thortveitite-type In2Ge2O7 (space group C2/m), (110) surface, 10.5 Å film | vdW-DF2 | valence band maximum below the vacuum level 7.58 eV
monoclinic HfSSe (space group Cm, monoclinic), two-dimensional (2D) nanosheet, 1 layer thick | DFT-PBEsol | calculated lowest direct bandgap 0.965 eV
tetragonal Al3As2Sb (space group I-4m2, tetragonal), Sn atom occupying a Sb lattice site (Sn(Sb)), substituted fraction x = 1/5 | DFT-PBE | cell length a 4.144 Å | lattice constant c 17.93 Å | doped-site bond distance d_avg, averaged over the 4 nearest neighbours 2.638 Å | lattice volume change on a per-atom basis 0.170 %
cubic Cu (110) (space group Fm-3m, cubic), 3.8 Å thin film | DFT-PBEsol | average distance from each atom to its closest neighbor 2.432 Å | slab thickness between the outermost nuclei 2.399 Å | shortest nearest-neighbor distance 2.399 Å
monoclinic Ni4PdIrZr2Si8 (space group Pm, monoclinic) | PET-OMat-S (machine-learned potential) | V/N 14.3 Å^3/atom
orthorhombic ordered PtGe0.5Si0.5 (space group Pmn21, orthorhombic) | DFT-PBEsol (remark: doubtful: it includes the strain energy of another functional's geometry) | formation energy per atom -0.61 eV atom⁻¹
zinc-blende SnC (110), 3.6 Å slab, dangling bonds saturated with H | HSE06@PBE | valence band maximum below the vacuum level 5.49 eV
tetragonal Sc2PBr3 (space group P4/mmm, tetragonal), neutral Br vacancy (V(Br)) (4-fold site), calculated in a cell of 24 atoms | DFT-PBE | mean outward relaxation of the nearest neighbours around the defect -0.003 Å | max. displacement of host atoms 0.051 Å